Simulation summary

## H-terminated Si₀.₅Ge₀.₅(100)-(2×1) (one H per dimer atom) after addition of 0.8 HCl per nm², recoil ejection of Cl from the surface, outermost Cl atom with 1 Cl-Si bond to the surface, recoil along the outward surface normal, 1.22 nm² cell, 0 K
r2SCAN results
d(Cl–Si) for the bond to the surface before the kick: 2.08 Å
q(Cl) of the kicked atom (Bader partitioning, before recoil): -0.76 e

## (111) face of silicon with every top atom singly terminated by hydrogen and a subsequent HCl loading of 2.6 nm⁻², recoil ejection of Cl from the surface, outermost Cl atom with 1 Cl-Si bond to the surface, recoil along the outward surface normal, 1.15 nm² cell, 0 K
r2SCAN results
d(Cl–Si) for the bond to the surface before the kick: 2.05 Å
q(Cl) of the kicked atom (Bader partitioning, before recoil): -0.73 e